DFT results

1. CoCd3O4 in Pm: LDA (remark: doubtful: it includes the strain energy of another functional's geometry) formation energy -1.1 eV/atom